Computed values

1. La₂Pd₃AgGa₄ (space group P-4m2): DFT (r2SCAN) real part of the relative permittivity at 633 nm -9.2, Im(ε) at 633 nm 14
2. K3Dy2TmO6 (space group C2/m): r²SCAN shifted to the HSE06 gap (remark: 4f levels left out) direct absorption onset at α = 1 μm⁻¹ 5.76 eV, calculated onset energy in excess of the band gap Eg 0.18 eV, direct absorption onset at α = 10 μm⁻¹ 5.89 eV, coefficient of direct absorption for 589 nm light 0.00 per μm, limiting efficiency of a 0.5-micrometre-thick solar cell based on the direct absorption spectrum 0.0 %
3. C10H14B2CdCl4N2O4 (space group P-1): r²SCAN+rVV10 nearest-neighbour bond length d(Cd–Cl) 2.57 Å
4. Tl3Mn2VF9 (space group P-3m1): r²SCAN+U electron effective mass mn* (density of states) 0.73 m₀, effective density of states at the conduction band edge at 300 K 1.6e+19 cm⁻³, energy difference from the first conduction band to the next with the same spin 1.04 eV, separation between Ec↑ and Ec↓ 0.06 eV, mdh* 34 m₀, effective density of states at the valence band edge at 300 K 4.9e+21 cm⁻³
5. Pd₈SiSb₂ (space group C2/m): DFT (r2SCAN) ε2^inter(0.5 eV) 50, ε2^inter(0.75 eV) 40, ε2^inter(1 eV) 34, ε2^inter(1.25 eV) 36, ε2^inter(1.5 eV) 26, ε2^inter(2 eV) 15
6. LaMg3Rh4 (space group P4/mmm): DFT (r2SCAN) ħω_p (intraband, unscreened) 4.57 eV, lowest principal unscreened plasma frequency 4.31 eV, lowest plasmon frequency 13.18 eV, −ε1/ε2 at 633 nm 0.18, total solar absorptance of an opaque surface 40 %, T_vis of a 10 nm film 26 %
7. La₂CoSi (space group P2₁/m): DFT (r2SCAN) nearest-neighbour bond length d(Co–Si) 2.33 Å, nearest-neighbour bond length d(La–Co) 2.67 Å
8. Rb₂Pa₂UTe₆ (space group C2/m): r²SCAN+rVV10 uranium 5f occupation number per atom 3.1, occupied U 5f band centre relative to EF -0.88 eV, tellurium 5s occupation number per atom 1.7, occupied Te 5s band centre relative to EF -11.36 eV, tellurium 5p occupation number per atom 4.5, occupied Te 5p band centre relative to EF -3.02 eV
9. MgPd₉Al₂ (space group P4/mmm): DFT (r2SCAN) resistivity–mean free path product along the worst axis 10.8 ×10⁻¹⁶ Ω m²
10. RbTl2NbBr8 (space group P2/m): hybrid DFT (HSE06) calculated smallest direct gap 1.18 eV, calculated E_gap with SO coupling 1.10 eV, calculated smallest same-k valence-to-conduction gap with SOC 1.17 eV
11. CeZrTaN₃ (space group P2₁/m): DFT (r2SCAN) tantalum 5d occupation number per atom 3.3, occupied Ta 5d band centre relative to EF -3.58 eV, nitrogen 2p occupation number per atom 4.0, occupied N 2p band centre relative to EF -4.65 eV
12. CsAg(NO3)2 (space group C2/m): DFT (r2SCAN) dE_g/dP 5.5 meV/GPa, calculated change in band gap per unit volumetric strain -0.11 eV, calculated hydrostatic deformation potential of the lowest direct gap (dE/d ln V) -0.08 eV, hydrostatic bulk modulus 20.6 GPa